DFT results

| compound | space group | functional | remark | Curie-Weiss temperature θ_CW [K] |
|---|---|---|---|---|
| VCrAlC | P-3m1 | DFT (r2SCAN) | With all its spins parallel, the crystal lies 120 meV per spin above this order in r2SCAN, which is far more than in the model. So its spins don't follow the model, and none of these values can be relied on | -64 |